Calculated properties

monoclinic Al1 Au1 Cu2 Mg4 [C2/m], +0.75% shear, axes [100] and [010]; PET-OMat-S (machine-learned potential) (remark: doubtful); strain energy per atom: 0.093 meV/atom; shearing stress (τ): 0.231 GPa
Ge13SiC2 [Cm], -1% uniaxial strain along [001]; PBEsol; strain energy per atom: 0.852 meV/atom; uniaxial stress (tension positive): -1.404 GPa
triclinic C₃₁H₂₇NO [P1], -1.2% biaxial strain parallel to (100); CHGNet 0.3.0+D3(BJ) (machine-learned potential); strain energy per atom: 0.097 meV/atom; mean in-plane stress σ_∥ (positive = tensile): -0.121 GPa
orthorhombic Co3 Ni2 Rh1 [Amm2], -1.2% biaxial strain parallel to (001); MACE-MPA-0 (machine-learned potential); strain energy per atom: 4.065 meV/atom; mean in-plane stress σ_∥ (positive = tensile): -4.804 GPa
trigonal Ni1 Pt2 Si3 Ti3 [P3m1], +1% uniaxial deformation along [11-20]; PET-OMat-S (machine-learned potential); strain energy per atom: 1.004 meV/atom; uniaxial stress (tension positive): 1.984 GPa
hexagonal Co1 Ge1 Mn1 [P6₃/mmc], -2.25% uniaxial deformation along [11-20]; HSE06 (remark: doubtful); strain energy per atom: 4.081 meV/atom; uniaxial stress (tension positive): -4.644 GPa
Nb5Se4 [I4/m], +1.5% uniaxial strain along [100]; PET-OMAD-S (machine-learned potential); strain energy per atom: 1.318 meV/atom; uniaxial stress (tension positive): 1.538 GPa
Ta3W2Mo3 [Pmmm], +1% biaxial strain in the (001) plane; EAM (force field); strain energy per atom: 3.861 meV/atom; mean in-plane stress σ_∥ (positive = tensile): 3.741 GPa
magnetite (Fe₃O₄) [Fd-3m], +1.5% shear, axes [110] and [001]; SevenNet-0 (machine-learned potential); strain energy per atom: 0.385 meV/atom; shearing stress (τ): 0.750 GPa
rhombohedral N2 Ti1 V1 [R-3m], ε = +2.4% along [11-20], all other strain components zero; PET-OMAD-S (machine-learned potential); strain energy per atom: 7.006 meV/atom; uniaxial stress (tension positive): 10.48 GPa
tetragonal Co1 Pt1 Si2 Sr2 [P-4m2], +1.6% biaxial strain parallel to (001); MACE-MPA-0 (machine-learned potential) (remark: doubtful: it relaxed to a cell whose proportions differ from the given one's by over 8%); strain energy per atom: 1.983 meV/atom; mean in-plane stress σ_∥ (positive = tensile): 0.887 GPa
Cu2CdGeTe4 [I-42m], +1% uniaxial strain along [001]; r2SCAN; strain energy per atom: 0.308 meV/atom; uniaxial stress (tension positive): 0.374 GPa
Fe5Co2Ni [I4/mmm], -2% biaxial strain in the (001) plane; r2SCAN (remark: doubtful); strain energy per atom: 7.944 meV/atom
triclinic As1 Bi1 Cd1 O5 [P-1], +3% (001) biaxial strain, out-of-plane dimension fixed; r2SCAN; strain energy per atom: 9.017 meV/atom; mean in-plane stress σ_∥ (positive = tensile): 3.413 GPa
zinc-blende BeSe, -3% (111) biaxial strain, out-of-plane dimension fixed; GFN1-xTB (tight binding); strain energy per atom: 24.32 meV/atom; mean in-plane stress σ_∥ (positive = tensile): -8.202 GPa
chalcopyrite AgAlS2 [I-42d], +2% biaxial strain in the (100) plane, other dimensions held; AM05; strain energy per atom: 7.203 meV/atom; mean in-plane stress σ_∥ (positive = tensile): 2.744 GPa
orthorhombic Mo3 Pt5 [Pmm2], ε = +3.6% along [100], all other strain components zero; PET-OMat-S (machine-learned potential); strain energy per atom: 19.34 meV/atom; uniaxial stress (tension positive): 10.83 GPa
monoclinic Be1 Cu1 Ga1 Se3 [Cc], -1% biaxial strain parallel to (001); PBEsol; strain energy per atom: 2.035 meV/atom; mean in-plane stress σ_∥ (positive = tensile): -1.610 GPa
rhombohedral Co3 Ni1 Pt1 [R3m], +1.5% uniaxial deformation along [010]; EAM (force field); strain energy per atom: 1.173 meV/atom; uniaxial stress (tension positive): 2.089 GPa
cubic Li1 Lu1 Ni1 Pb1 [F-43m], +1.5% biaxial strain parallel to (001); MS2; strain energy per atom: 3.314 meV/atom; mean in-plane stress σ_∥ (positive = tensile): 2.344 GPa
CH3F2NOS [P-1], +2% biaxial strain in the (100) plane, other dimensions held; r2SCAN+D4; strain energy per atom: 0.550 meV/atom; mean in-plane stress σ_∥ (positive = tensile): 0.364 GPa
La4PSe3 [I4/mmm], +2.25% biaxial strain in the (001) plane; PET-MAD-S 1.6 (machine-learned potential); strain energy per atom: 15.33 meV/atom; mean in-plane stress σ_∥ (positive = tensile): 3.649 GPa
Sn6Ge5Si [P3m1], -2.4% biaxial strain in the (0001) plane, other dimensions held; PBEsol (remark: doubtful); strain energy per atom: 12.98 meV/atom
Zn2GaAl [C2/m], +2.4% biaxial strain in the (001) plane, other dimensions held; PET-MAD-S 1.6 (machine-learned potential); strain energy per atom: 7.653 meV/atom; mean in-plane stress σ_∥ (positive = tensile): 3.131 GPa
trigonal In3 Pd2 [P-3m1], -2% biaxial strain parallel to (10-10); PET-OMAD-S (machine-learned potential); strain energy per atom: 8.153 meV/atom; mean in-plane stress σ_∥ (positive = tensile): -3.415 GPa
monoclinic Ag1 I4 Ni1 [C2], +4.5% shear, axes [010] and [100]; PET-OMat-S+D3(BJ) (machine-learned potential) (remark: doubtful); strain energy per atom: 1.719 meV/atom; shearing stress (τ): 0.372 GPa
monoclinic As4 Ga3 In5 P4 [Cm], +1.5% (010) biaxial strain, out-of-plane dimension fixed; r2SCAN; strain energy per atom: 5.478 meV/atom; mean in-plane stress σ_∥ (positive = tensile): 2.350 GPa
monoclinic O7 Pb1 Ti3 [P2₁/m], -3% uniaxial deformation along [100]; PET-MAD-S 1.6 (machine-learned potential); strain energy per atom: 5.963 meV/atom; uniaxial stress (tension positive): -5.294 GPa
Pd2AuMg [P42/mmc], +1.5% uniaxial strain along [110]; PET-MAD-S 1.6 (machine-learned potential); strain energy per atom: 1.079 meV/atom; uniaxial stress (tension positive): 1.467 GPa
cubic F6 Pt1 Sr1 [Fm-3m], +4.5% (001) biaxial strain, out-of-plane dimension fixed; LDA; strain energy per atom: 35.86 meV/atom; mean in-plane stress σ_∥ (positive = tensile): 5.590 GPa
orthorhombic Cd2 S1 Se1 Te2 Zn2 [Amm2], -0.8% biaxial strain parallel to (001); Stillinger-Weber (force field); strain energy per atom: 0.903 meV/atom; mean in-plane stress σ_∥ (positive = tensile): -0.679 GPa
epsilon-Fe, +3.6% shear, axes [11-20] and [1-100]; EAM (force field); strain energy per atom: 1.164 meV/atom; shearing stress (τ): 0.818 GPa